Na2Mg2PSb (P4mm); WC; hole mass (harmonic mean over directions): 0.467 m_e
hexagonal WMo₃S₈ (P6̄m2, #187); rVV10; hole mass (harmonic mean over directions): 0.789 m_e; shear modulus (Hill average): 36.53 GPa; Young's modulus (Hill average): 90.60 GPa; elastic constant C11: 211.2 GPa; elastic constant C12: 54.56 GPa
rhombohedral Co₄P₄SeS₃ (R3, #146); LDA+U; hole mass (harmonic mean over directions): 0.345 m_e; shear modulus (Hill average): 139.3 GPa; Young's modulus (Hill average): 331.4 GPa; highest zone-centre vibration of the computed cell: 475.4 cm⁻¹; energy of mixing from CoPSe and CoPS in the P213 structure: 11.69 meV/atom; Poisson's ratio (Hill average): 0.189
Mg2HgZnSe4 (I-42m); mBEEF; hole mass (harmonic mean over directions): 0.388 m_e
tetragonal Ag₂BaSrSb₂ (P4̄m2, #115); DFT (LDA) (remark: doubtful); hole mass (harmonic mean over directions): 0.227 m_e
trigonal TiSn₃C₄ (P3m1, #156); GLLB-SC; hole mass (harmonic mean over directions): 0.465 m_e
CsAuH3 (I4/mmm); r2SCAN+D3(BJ); hole mass (harmonic mean over directions): 0.585 m_e
monoclinic CuAuC₈N₆ (Cm, #8); PBEsol+D3 (remark: doubtful); hole mass (harmonic mean over directions): 2.233 m_e
rhombohedral Ba₂AsI (R3̄m, #166); DFT-PBEsol (remark: doubtful); hole mass (harmonic mean over directions): 1.100 m_e
monoclinic lead metatantalate (C2/m, #12); r2SCAN+rVV10 (remark: doubtful); hole mass (harmonic mean over directions): 0.716 m_e
orthorhombic HgZn₅Te₆ (C222, #21); DFT-PBEsol; hole mass (harmonic mean over directions): 0.171 m_e; shear modulus (Hill average): 21.97 GPa; Young's modulus (Hill average): 57.31 GPa; Poisson's ratio (Hill average): 0.304; longitudinal speed of sound in a polycrystal: 3.551 km/s
monoclinic Pt₂AsP₃ (P2₁, #4); LAK (remark: doubtful); hole mass (harmonic mean over directions): 0.226 m_e
monoclinic In₂GaP₂Sb (Cm, #8); DFT-r2SCAN (remark: doubtful: the gap is so narrow that the bands may be inverted); hole mass (harmonic mean over directions): 0.090 m_e
orthorhombic K₂Li₄PSb (Pmm2, #25); DFT-PBEsol; hole mass (harmonic mean over directions): 0.375 m_e; shear modulus (Hill average): 12.54 GPa; Young's modulus (Hill average): 31.19 GPa; Poisson's ratio (Hill average): 0.244; longitudinal speed of sound in a polycrystal: 4.070 km/s
monoclinic In₄Br₃Cl (Cm, #8); DFT-r2SCAN; hole mass (harmonic mean over directions): 0.352 m_e; shear modulus (Hill average): 7.28 GPa; Young's modulus (Hill average): 18.70 GPa; highest zone-centre vibration of the computed cell: 129.5 cm⁻¹; energy of mixing from InCl and InBr in the Cmcm structure: 3.363 meV/atom; Poisson's ratio (Hill average): 0.285
monoclinic CdMgZn₃STe₄ (Cm, #8); DFT (LDA); hole mass (harmonic mean over directions): 0.207 m_e
cubic Na₂ZrBr₆ (Fm3̄m, #225); DFT (LDA) (remark: doubtful); hole mass (harmonic mean over directions): 1.109 m_e
monoclinic Ca₄Se₂BrCl₃ (Cm, #8); DFT-r2SCAN; hole mass (harmonic mean over directions): 0.859 m_e
monoclinic Pb₅Te₃SSe (Cm, #8); DFT-r2SCAN (remark: doubtful); hole mass (harmonic mean over directions): 0.171 m_e
tetragonal LiAg₃I₄ (I4̄2m, #121); r2SCAN+D3(BJ); hole mass (harmonic mean over directions): 0.614 m_e
tetragonal GaAl₄N₅ (I4/m, #87); WC; hole mass (harmonic mean over directions): 0.655 m_e
monoclinic Mg₄ZnS₂TeSe₂ (Cm, #8); DFT-r2SCAN; hole mass (harmonic mean over directions): 0.592 m_e; highest zone-centre vibration of the computed cell: 366.4 cm⁻¹; energy of mixing from Mg4ZnS2Se3 and Mg4ZnS2Te3 in the Imm2 structure: 14.27 meV/atom
orthorhombic Cs₂NaInBr₃Cl₃ (Fmm2, #42); DFT-PBEsol (remark: doubtful); hole mass (harmonic mean over directions): 1.154 m_e
trigonal TiAs₂O₆Br₂ (P3̄, #147); rVV10 (remark: doubtful); hole mass (harmonic mean over directions): 2.248 m_e